Computed values

| Compound | Space group | System | Method | Result |
|---|---|---|---|---|
| wurtzite aluminum nitride | #186 | S–Ge complex (S_N–Ge_Al), charge -1, spin 1/2, about Cs symmetry, nucleus: Al with 4 N at 1.89 to 1.92 Å and 1 Ge at 2.58 Å, 2.58 Å from the atom with the most spin, mean of 2 alike | hybrid DFT (HSE06) | ²⁷Al C_Q 1.72 MHz; asymmetry of the EFG tensor 0.78; site spin magnetisation (Voronoi-cell integration) 0.062 electrons; local s-channel spin population (PAW-sphere projection) 0.001 electrons; spin-up minus spin-down p occupation in the atom's PAW sphere 0.011 electrons; N_d↑ − N_d↓ in the atom's PAW sphere 0.010 electrons |
| alpha-aluminum oxide | #167 | Ge–C complex (Ge_Al–C_O), charge +1, spin 1, about C1 symmetry, nucleus: Al with 5 O at 1.84 to 1.97 Å and 1 C at 1.98 Å, 1.98 Å from the atom with the most spin | r2SCAN on HSE06 geometries | ²⁷Al C_Q -5.43 MHz; site spin magnetisation (Voronoi-cell integration) 0.040 electrons |